DFT results

Task: estimate the one-shot HSE06 on r²SCAN+rVV10 orbitals and geometries result for an unsupported 12-cation-layer HfO₂ (011) slab cleaved from the monoclinic P21/c phase (uncovered surfaces) (remark: not checked against measurements; the k-mesh can miss a band edge).
Answer: EA (bulk band edge, mean of both faces) 1.34 eV

Q: What does r²SCAN+rVV10 give for an unsupported 6-cation-layer ZrO₂ (010) slab cleaved from the monoclinic P21/c phase (after adsorption of 2 HF per 27 Å² on each of the two surfaces) (remark: not checked against measurements; sensitive to the arrangement of H; the k-mesh can miss a band edge)?
A: The EA (bulk band edge, mean of both faces) is 3.46 eV.

Task: estimate the HSE06 on r²SCAN+rVV10 geometries result for a free-standing (001) film of 6 cation layers cut from polar orthorhombic (Pca21) Hf0.5Zr0.5O2 (polar axis c, Hf and Zr in alternate planes, with 1 × (F⁻ added on the positive face and H⁺ added on the negative face) per 26 Å² cell) (remark: not checked against measurements; sensitive to the arrangement of H; the k-mesh can miss a band edge).
Answer: χ (bulk CBM, P⁺ surface) 1.76 eV and bulk-referenced electron affinity (negative polarization face) 1.70 eV

Q: What does HSE06 on r²SCAN+rVV10 geometries give for an unsupported ultrathin film of rutile-phase TiO₂ (P42/mnm) consisting of 3 cation planes parallel to (100) (uncovered surfaces) (remark: not checked against measurements; the k-mesh can miss a band edge)?
A: The EA (bulk band edge, mean of both faces) is 5.15 eV.